{"compound": "(11-20) CoCuSn2 surface", "space_group": "P-6m2", "system": "8.0 Å slab", "method": "HSE12s", "remark": "doubtful", "work function [eV]": 4.56}
{"compound": "(001) Mg2Y surface", "space_group": "I4_1/amd", "system": "13.8 Å slab", "method": "DFT-LDA", "work function [eV]": 3.24}
{"compound": "(11-20) ScRu2CoGa4 surface", "space_group": "R-3m", "system": "4.2 Å slab", "method": "r2SCAN+rVV10", "work function [eV]": 4.02}
{"compound": "(110) TiVC surface", "space_group": "I4_1md", "system": "6.4 Å slab", "method": "mBEEF", "work function [eV]": 4.22}
{"compound": "(110) Sr2Sn2Bi surface", "space_group": "Cmmm", "system": "4.4 Å slab", "method": "DFT (r2SCAN)", "work function [eV]": 3.37}
{"compound": "(110) FePt4 surface", "space_group": "I4/m", "system": "4.3 Å slab", "method": "hybrid DFT (HSE06)", "work function [eV]": 5.46}
{"compound": "Pt2CuAl", "space_group": "I4/mmm", "system": "(100) surface, 8.0 Å film", "method": "DFT (r2SCAN)", "work function [eV]": 4.95}
{"compound": "(311) Cu3Au-type TiIr3 surface", "system": "4.6 Å slab", "method": "hybrid DFT (HSE06)", "work function [eV]": 4.52}
{"compound": "Pd8AuZn2", "space_group": "C2/m", "system": "(001) surface, 5.9 Å film", "method": "DFT (PBEsol)", "work function [eV]": 4.71}
{"compound": "NbRuRhAl", "space_group": "P4mm", "system": "(110) surface, 8.5 Å film", "method": "DFT (r2SCAN)", "work function [eV]": 4.41}
{"compound": "IrRhZnSn", "system": "thin (110)-oriented layer, thickness of about 9 Å, with substitution of the outermost Ir by Co", "method": "hybrid DFT (HSE06)", "remark": "doubtful", "work function [eV]": 4.68}
{"compound": "(100) MgSc2Sn2 surface", "space_group": "P4/mbm", "system": "11.1 Å slab", "method": "DFT-LDA", "work function [eV]": 3.52}
{"compound": "(001) NaCl-type ThN surface", "system": "7.7 Å slab", "method": "HISS", "work function [eV]": 2.15, "experiment": "ThN (Fm-3m): work function = 3.1 eV"}
{"compound": "(100) ZrMoN surface", "space_group": "P4/nmm", "system": "8.0 Å slab", "method": "DFT (PBEsol)", "work function [eV]": 3.43}
{"compound": "Ti4Ru5Ga", "space_group": "P4/mmm", "system": "(110) surface, 6.5 Å film", "method": "hybrid DFT (HSE06)", "work function [eV]": 4.55}
{"compound": "Pd6ZnSi", "space_group": "I4/mmm", "system": "(100) surface, 6.1 Å film", "method": "hybrid DFT (HSE06)", "work function [eV]": 5.03}
{"compound": "(100) YTaAl surface", "space_group": "P4/nmm", "system": "6.1 Å slab", "method": "DFT (PBEsol)", "work function [eV]": 3.54}
{"compound": "(110) TiNi2Ga surface", "space_group": "P4/mmm", "system": "4.3 Å slab", "method": "HSE12+SOC", "work function [eV]": 4.34}
{"compound": "Ir3CuZn4", "space_group": "I4/mmm", "system": "(100) surface, 10.5 Å film", "method": "r2SCAN+SOC", "work function [eV]": 4.98}
{"compound": "TaRu3", "system": "(0001) film, about 9 Å thick, with Al for the outermost Ru", "method": "hybrid DFT (HSE06)", "work function [eV]": 4.37}
{"compound": "MnCoPtGa", "system": "thin (110)-oriented layer, thickness of about 8 Å, with substitution of the outermost Co by Fe", "method": "DFT (PBEsol)", "work function [eV]": 4.82}
{"compound": "Zr2VSe6", "system": "neutral zirconium-on-vanadium antisite defect in a sheet, 36-atom host supercell", "method": "HISS", "remark": "doubtful: this k-mesh is coarse for a metal", "work function [eV]": 6.81}
{"compound": "Ag8Sn3", "space_group": "C2/m", "system": "(100) surface, 9.1 Å film", "method": "hybrid DFT (HSE06)", "work function [eV]": 4.20}
{"compound": "SrPd4Si2", "space_group": "P42/mnm", "system": "(001) surface, 5.6 Å film", "method": "r2SCAN+SOC", "work function [eV]": 3.72}